We ran ωB97M-V//r2SCAN+rVV10 on octafluorocyclobutane adsorbed on fluorinated bixbyite In2O3(111), with 3.4 bridging F per nm² (coverage 0.56 per nm², intact) (remark: not checked against measurements) and found that its adsorption energy (negative if bound) is -0.59 eV.

We ran HSE06 on a Co_Y center in bixbyite Y2O3 (in its lowest form at each charge) (remark: the supercell may bias an open shell's anisotropy; not checked against measurements) and found that its lower bound over defect orientations of the formation energy change per unit tensile biaxial strain in the (001) plane, defect charge 0 is 102 meV/%, its upper bound over defect orientations of the formation energy change per unit tensile biaxial strain in the (001) plane, defect charge 0 is 136 meV/%, its strain derivative of the defect formation energy for uniaxial stress along [110] (tensile strain positive), charge state 0, minimum over defect orientations is 23 meV/% and its highest slope of formation energy vs. tensile strain among defect orientations, uniaxial stress along [110], charge 0 is 75 meV/%.

When titanium boride (TiB2) (P6/mmm, No. 191) (AlB2-type structure, in shear on (0001) along [2-1-10], other stresses relaxed) is calculated with RPBE (remark: the same calculation in r2SCAN missed its lab check), the ideal shear strength (ISS) taken as the first peak in true stress is 42.8 GPa.

We ran HSE06 on r2SCAN geometries on a Zn atom (bonded to 4 O; 3.53 Å from the defect) at two interstitial H from a split H2 (charge 0; as one H on metal and a hydroxyl; the metals nearest to either H are Zn at 1.6 Å, Zn at 1.7 Å, Zn at 2.5 Å, Zn at 2.5 Å and In at 2.7 Å) in amorphous In-Zn mixed oxide with a molar In-to-Zn ratio of 1:3 (remark: such values missed their lab check; a learned potential made the glass; includes a lasting rearrangement of the glass) and found that its ⁶⁷Zn C_Q is -19.8 MHz.

We ran ωB97M-V/SMD//B3LYP-D4 on the oxidation of Ge(SiH3)(OH)F–SiH3 (SiGe model cluster) at the Ge–Si bond by CH3COOOH(aq) (3 further explicit waters, etchant at 1 mol/L, multistep oxidation) (remark: this method missed its lab check; ωB97M-V's barriers for Ge and SiGe are far above those from measured etch rates) and found that its gas-phase electronic energy term in the Gibbs free energy barrier ΔG‡ at 25 °C is 1.2 kJ mol⁻¹, its continuum solvation term of the activation Gibbs energy ΔG‡ at 25 °C is 6.0 kJ mol⁻¹, its zero-point energy contribution to the Gibbs free energy of activation at 25 °C is 5.3 kJ mol⁻¹, its thermal correction to ΔH‡ at 25 °C (ZPE not included) is -1.4 kJ mol⁻¹ and its -TΔS term in the Gibbs free energy barrier at 25 °C is 57.5 kJ mol⁻¹.

When interstitial Cu in diamond cubic Si (Fd-3m) (neutral, 1 unpaired electron) is calculated with HSE06 (partly with r2SCAN force constants) + T-matrix and Boltzmann transport (remark: the same calculation in r2SCAN missed its lab check; leaves out scattering by the defect's spin or reorientation), the critical defect density n_c for a 10% loss of lattice thermal conductivity (LTC) at 300 K is 3.8e+18 cm⁻³ and the critical defect density n_c for a 50% loss of lattice thermal conductivity (LTC) at 300 K is 9.2e+19 cm⁻³.

We ran PBEsol on HSE06 geometries on Ga on Al's site next to interstitial O in alpha-Al2O3 (R-3c) (charge -1, spin 1/2, about C1 symmetry, nucleus: Al with 6 O at 1.83 to 2.05 Å, 1.85 Å from the atom with the most spin) (remark: this charge is never the stable one) and found that its ²⁷Al quadrupolar coupling constant is -7.45 MHz and its integrated spin magnetization in the atom's Voronoi volume is -0.003 electrons.

When the reaction TiCpCl3* → Ti(cyclo[CCHCHCHCH])Cl3* + H* on Si-terminated C54-TiSi2(111) precovered with 17.6 Ti per nm² (1.36 nm² cell) is calculated with optB88-vdW//rev-vdW-DF2 (remark: the same calculation in rev-vdW-DF2 missed its lab check on clean surfaces' barriers; only an estimate, as no saddle converged; further bonds break past the saddle), the E_TS − E(gas-phase reactant) is -4.08 eV.

When a surface O atom (bonded to H and Ge, and to Mg of the adsorbate; 0.1 Å below the adsorbate-free surface's top heavy atom) beside the adsorbed product of the step O-H* + MgCp2 → O-Mg(C5H5)* + CpH on Ge(100)-(2×1) with one OH and one H coadsorbed on each dimer in a non-alternating arrangement along the row (coverage 0.78 per nm²) is calculated with HSE06 ΔSCF on r2SCAN+rVV10 geometries (remark: its lab check passed, but had no case like this; the product may have lower forms), the O 1s core ionization energy (relative to the vacuum level of the surface with no adsorbate, calibrated using one experimental peak) is 537.01 eV.

When Mg on Zr's site in monoclinic ZrO2 (P21/c) (net spin 1 μB at charge -1 and 0 μB at charge -2) is calculated with r²SCAN (remark: one charge is never the lowest (negative U); from an extrapolated curve; such values missed their lab check), the Franck–Condon relaxation energy in charge state -1 after a vertical transition from charge state -2 is 0.62 eV and the Huang–Rhys factor in charge state -1, starting from the geometry of charge state -2 is 15.

We ran rev-vdW-DF2 on an ordered monolayer of the phosphonic acid C4H11O3P (R-PO(OH)2 → RPO3* + H2, R = butyl) on bare Ta(110) (4.35 molecules per nm², 1 per cell) and found that its number of gauche dihedrals in the tail chains is 0 per cell, its avg. no. of bonds to substrate is 3 per molecule and its average O–Ta bond length (molecule–surface) is 2.06 Å.

We ran r2SCAN + one-dimensional multiphonon theory with HSE06 coupling on a vanadium-on-Al substitution in rhombohedral LaAlO3 (R-3c, No. 167) (net spin 1 μB at charge +1 and 2 μB at charge 0) (remark: the carrier changes its orbital on the way; depends on where the coupling is taken; such values missed their lab check badly, and real capture can be far faster) and found that its direct multiphonon hole capture cross-section at 300 K, charge state 0 is 1.1e-20 cm².

When the aqueous cleavage of the Si-O bond of Si-OH at a corner of the cage Si4O6, whose other corners bear H (a cluster model of SiO2) by OH⁻ (3 further explicit waters, etchant at 1 mol/L, associative path) is calculated with PBE0-D3(BJ)/SMD//B3LYP-D4 (remark: this method missed its lab check), the G(reactant complex) − G(separated reactants) at 25 °C is -34.7 kJ mol⁻¹, the Gibbs free energy of the first transition state (Si-O bond formation and 2 H transfers) relative to the separated reactants at 25 °C is 29.1 kJ mol⁻¹, the free-energy difference at 25 °C (first intermediate, an adduct, minus separated reactants) is -20.7 kJ mol⁻¹, the ΔG(TS2) vs. separated reactants (Si–O formation, 2 H transfers, 25 °C) is 28.2 kJ mol⁻¹, the Gibbs energy ΔG of the 2nd intermediate (addition complex) relative to the infinitely separated reactants at 25 °C is 1.2 kJ mol⁻¹ and the ΔG(separated reactants → Si-O cleavage TS3) at 25 °C is 3.7 kJ mol⁻¹.

We ran LAK on r2SCAN geometries on an O atom (bonded to 3 In and 1 Ga at 1.98 to 2.14 Å) in amorphous In-Ga oxide (In:Ga = 2:1) (defect-free, quenched sample 8) (remark: such values missed their lab check; a learned potential made the glass) and found that its electric quadrupole coupling constant C_Q of the O-17 nucleus is 1.76 MHz.

We ran PBEsol on the band of the bend of OH bonded to Si (the 2nd highest in wavenumber of 3 such; one mode per cell) at the reacting site after the step O-H* + RuCpEt(CO)2 → O-Ru(C5H5)(CO)2* + C2H6 on (101) surface of α-cristobalite SiO2 with 4.9 Q³ silanols/nm² (1.6 nm² cell) (remark: such values missed their lab check in r2SCAN+rVV10; the product may have lower forms) and found that its harmonic frequency ω is 1029 1/cm.

When the step HfF4* + SiCl3* → HfF3* + SiCl3F* on the Si-terminated (210) facet of HfSi (axes b < c < a) is calculated with r2SCAN+rVV10//rev-vdW-DF2 (remark: the same calculation in rev-vdW-DF2 missed its lab check; further bonds break past the saddle; the top lies below the separated reactants or products), the E_a relative to separately adsorbed reactants is 1.45 eV.

When adsorbed NbCl5 on the Si-terminated (10-12) surface of NbSi2 at a preadsorbed Si coverage of 13.7 atoms nm⁻² (1.53 nm² cell) is calculated with optB88-vdW//rev-vdW-DF2 (remark: the same calculation in rev-vdW-DF2 missed its lab check on clean surfaces; a ligand has nearly left the adsorbed molecule; the layer has a lower arrangement that the search missed), the adsorption energy E_ads (negative = bound) is -1.67 eV.

We ran r2SCAN+rVV10 on the reaction CoCp2 → Co(C5H5)* + C5H5* (dissociative adsorption) on uncovered TiN(100) surface (1.16 nm² cell) and found that its change in zero-point energy from the separated reactants to the product is 0.00 eV.

When the aqueous oxidation of the Si-H bond of Si-H on the dimer of a nine-atom cage cut from Si(100) and capped with H (a cluster model of silicon) by H2SO5 (3 further explicit waters, etchant at 1 mol/L, its parts already together, one-step oxidation) is calculated with ωB97M-V/C-PCM//B3LYP-D4 (remark: this method missed its lab check), the G(reactant complex) − G(separated reactants) at 25 °C is 30.1 kJ mol⁻¹ and the Gibbs free energy of the product complex relative to the separated reactants at 25 °C is -391.8 kJ mol⁻¹.

We ran optB86b-vdW on a bilayer of BiTeBr (Te-Bi-Br from the bottom) in AbC CbA stacking (sites lettered from the bottom, anions in capitals) (remark: not checked against measurements) and found that its potential step ΔV (upper minus lower vacuum) is -1541.2 mV.

When gaseous SbCl3(NHMe2) (name: trichloro(dimethylamine)antimony) is calculated with binary-encounter-Bethe (BEB) theory on Hartree-Fock orbitals with an ωB97M-V threshold (remark: not checked against measurements), the total cross section for ionization by electron impact at 10 eV is 0.128 Å², the total cross section for ionization by electron impact at 12 eV is 0.582 Å², the total cross section for ionization by electron impact at 15 eV is 2.83 Å², the total cross section for ionization by electron impact at 20 eV is 7.69 Å², the total cross section for ionization by electron impact at 30 eV is 14.5 Å² and the total cross section for ionization by electron impact at 50 eV is 20.1 Å².

We ran rev-vdW-DF2 on HCOOH on ruthenium(0001) with a chd precoverage of 1.3 per nm² (1.59 nm² cell, chd: 1,3-cyclohexadiene) (remark: the search may have missed a lower arrangement of the layer) and found that its Bader charge on the adsorbate (net) is -0.12 e, its work function shift upon adsorption is -0.23 eV and its highest harmonic wavenumber of the adsorbate is 2981 1/cm.

When a perovskite CaTiO3 supercell of 8 formula units with 1 Ti replaced by Sc and another 1 by Ta (lowest arrangement found, stress-free, space group P1, pseudocubic axes a ≤ b ≤ c, single domain at 0 K and fixed strain) is calculated with PBEsol (remark: the same calculation in r2SCAN+rVV10 missed its lab check; functionals disagree on how polar it is; the cell is polar, so this may be a frozen ferroelectric's response; r2SCAN+rVV10 overestimates undoped CaTiO3's permittivity), the middle eigenvalue of the static dielectric tensor is 109 and the max. principal static k-value is 154.

We ran PBEsol on HSE06 geometries on a Re_C center in cubic diamond (C) (charge +1, spin 1, about Td symmetry, nucleus: C with 4 C at 1.51 to 1.56 Å, 2.59 Å from the atom with the most spin, mean of 12 alike) and found that its ¹³C isotropic hyperfine parameter a_iso is 20.6 MHz, its ¹³C anisotropic hyperfine parameter b (A∥ = a + 2b) is 2.11 MHz and its integrated spin magnetization in the atom's Voronoi volume is 0.030 electrons.